Simulation summary

[r²SCAN] orthorhombic Ru2Si3, (100)-oriented surface, half a plane of Si termination above Si and 2 Ru, from the bulk band edges: electron affinity = 4.27 eV